| compound | space group | system | theory | remark | substitution energy [eV] |
|---|---|---|---|---|---|
| D019 Ti<sub>3</sub>Al | - | Ir<sub>Al</sub>, 1 of 6 replaced | rev-vdW-DF2 | doubtful: it includes the strain energy of another functional's geometry | 0.0 |
| BaAu2GaSi | Cmme | Pd substituting for Au (4-fold site), 1 in 12 | PET-OMat-S (machine-learned potential) | - | -0.3 |